First-principles data

| Compound | Symmetry | Case | Functional | Remark | Result |
|---|---|---|---|---|---|
| monoclinic HfO$_{2}$ | No. 14 | vacancy–Y complex (VO–YHf), 3-fold Hf-coordinated O site, mean distance 2.08 Å, total magnetic moment 0 μB for q = +1 and 1 μB for q = 0, metastable configuration for q = 0 | r2SCAN | the host also self-traps holes; such energies were too low in their lab check | E$_{em}$ for hole capture at q = 0 (vertical, if radiative) 1.89 eV; vertical excitation energy from the VBM to the defect level, initial charge state +1 4.34 eV |
| ordered Hf$_{0.5}$Zr$_{0.5}$O$_{2}$ | No. 7 | vacancy–vacancy complex (VZr–VO), O site, CN = 1 Hf + 2 Zr, ⟨d⟩ = 2.11 Å, M = 0 μB (q = -2) and 1 μB (q = -3) | DD-r2SCAN | the host also self-traps holes; such values missed their lab check | E$_{em}$ for hole capture at q = -3 (vertical, if radiative) 4.14 eV |
| Si | - | N–C complex (N$_{\mathrm{i}}$–C$_{\mathrm{Si}}$), spin magnetic moments of 0 and 1 μB in charge states +1 and 0, respectively | DD-r2SCAN | such values missed their lab check | vertical photoluminescence energy for electron capture at charge +1 0.61 eV; vertical photoionization energy for electron emission from charge state 0 1.03 eV; E$_{em}$ for hole capture at q = 0 (vertical, if radiative) 0.12 eV; vertical excitation energy from the VBM to the defect level, initial charge state +1 0.54 eV |
| beta-Ga$_{2}$O$_{3}$ | No. 12 | vacancy–Ca complex (VGa–CaGa), 4-fold O-coordinated Ga site (mean distance 1.84 Å) and 4-fold O-coordinated Ga site (mean distance 1.84 Å), total magnetic moment 4 μB for q = +2 and 3 μB for q = +1, metastable configuration for q = +1 | r2SCAN | it has rearranged away from the named sites; one charge is never the lowest (negative U); the same atoms are lower as another defect; the spin is unsure; one charge would lose its carrier to a band; such energies were too low in their lab check | vertical photoluminescence energy for electron capture at charge +2 2.26 eV |
| bixbyite In$_{2}$O$_{3}$ | - | Br-for-O substitution (BrO), spin magnetic moments of 0 and 1 μB in charge states +3 and +2, respectively | r2SCAN | one charge would lose its carrier to a band; such energies were too low in their lab check | vertical photoluminescence energy for electron capture at charge +3 0.42 eV |
| monoclinic ZrO2 | P21/c | Pd on Zr's site, net spin 2 μB at charge +2 and 1 μB at charge +1, in a metastable form at charge +1 | r2SCAN | the same atoms are lower as another defect; one charge would lose its carrier to a band; such energies were too low in their lab check | vertical photoluminescence energy for electron capture at charge +2 3.71 eV |
| beta-Si3N4 | P63/m | Si on N's site next to interstitial H, on the N site with 3 Si neighbours at a mean 1.74 Å, net spin 1 μB at charge -1 and 0 μB at charge -2, in a metastable form at charge -1 | HISS | one charge is never the lowest (negative U); the pair isn't bound at some charges; such values missed their lab check | vertical photoluminescence energy for electron capture at charge -1 1.09 eV; vertical photoionization energy for electron emission from charge state -2 3.73 eV; E$_{em}$ for hole capture at q = -2 (vertical, if radiative) 2.90 eV; vertical excitation energy from the VBM to the defect level, initial charge state -1 5.53 eV |
| 4H-SiC | P63mc | F on C's site next to a vacancy of C, on the quasi-cubic site of C and the quasi-cubic site of C, net spin 0 μB at charge +3 and 1 μB at charge +2, in a metastable form at charge +3 | r2SCAN | such energies were too low in their lab check | vertical photoluminescence energy for electron capture at charge +3 1.56 eV; vertical photoionization energy for electron emission from charge state +2 2.59 eV; vertical excitation energy from the VBM to the defect level, initial charge state +3 1.05 eV |
| zinc-blende SiGe | F-43m | P on Ge's site next to a vacancy of Si, an ordered alloy, net spin 0 μB at charge +1 and 1 μB at charge 0 | DD-r2SCAN | such values missed their lab check | vertical photoluminescence energy for electron capture at charge +1 0.93 eV; vertical excitation energy from the VBM to the defect level, initial charge state +1 0.17 eV |